Simulation summary

According to r2SCAN+rVV10 on rescaled r2SCAN geometries, H trapped at a vacancy of V in V2N in P-31m (H next to 5 V and 2 N) (remark: not checked against measurements) has an Eb of interstitial H to the vacancy (no ZPE, Eb > 0 for attraction) of 0.19 eV and a H–vacancy binding energy (relative to interstitial H, positive for attraction, with r2SCAN ZPE correction) of 0.18 eV.